Computed values

* Na2ZnGeO4 (space group Pc): AMSET (on r²SCAN's bands) electron mobility in the photodiode 60.4 cm2/V·s, photodiode hole mobility μ_h 0.9 cm2/V·s
* SrSCl (space group Cmce), wavelength: 160, thickness: 2000, diameter: 50, bias: 3, gap: HSE06, bands: semilocal: AMSET (on r²SCAN's bands) electron mobility in the photodiode 4.9 cm2/V·s, photodiode hole mobility μ_h 5.1 cm2/V·s
* AgCd2BO4 (space group I-42m): AMSET (on r²SCAN's bands) electron mobility in the photodiode 99.7 cm2/V·s, photodiode hole mobility μ_h 4.6 cm2/V·s
* orthorhombic ZnSnN2 (space group Pna21), wavelength: 248, thickness: 2000, diameter: 80, bias: 5, gap: HSE06, bands: hse06: AMSET (on HSE06's bands) electron mobility in the photodiode 2120.4 cm2/V·s, photodiode hole mobility μ_h 59.5 cm2/V·s
* ordered Mg0.5Hg0.5Te (space group I-42d), wavelength: 355, thickness: 2000, diameter: 80, bias: 5, gap: HSE06, bands: hse06: AMSET (on HSE06's bands) electron mobility in the photodiode 240.2 cm2/V·s, photodiode hole mobility μ_h 22.4 cm2/V·s
* InSe2 (space group C2/m): AMSET (on HSE06's bands) electron mobility in the photodiode 268.5 cm2/V·s, photodiode hole mobility μ_h 51.8 cm2/V·s
* Ba3OTe2 (space group P4/nmm), wavelength: 248, thickness: 2000, diameter: 80, bias: 5, gap: HSE06, bands: semilocal: AMSET (on r²SCAN's bands) electron mobility in the photodiode 21.1 cm2/V·s, photodiode hole mobility μ_h 9.9 cm2/V·s
* strontium squarate (space group I4/mcm), wavelength: 213, thickness: 1200, diameter: 40, bias: 3, gap: HSE06, bands: semilocal: AMSET (on r²SCAN's bands) electron mobility in the photodiode 2.6 cm2/V·s, photodiode hole mobility μ_h 1.9 cm2/V·s
* Ba4Ge2Te5Se3 (space group P1): AMSET (on r²SCAN's bands) electron mobility in the photodiode 14.1 cm2/V·s, photodiode hole mobility μ_h 19.8 cm2/V·s
* defect chalcopyrite HgIn2Te4 (space group I-4), wavelength: 670, thickness: 2500, diameter: 30, bias: 5, gap: HSE06, bands: semilocal, shift: 0.8: AMSET (on r²SCAN's bands) (remark: with an input set by hand) electron mobility in the photodiode 588.5 cm2/V·s, photodiode hole mobility μ_h 94.4 cm2/V·s
* stibnite Sb2S3 (space group Pnma): AMSET (on r²SCAN's bands) electron mobility in the photodiode 30.7 cm2/V·s, photodiode hole mobility μ_h 10.7 cm2/V·s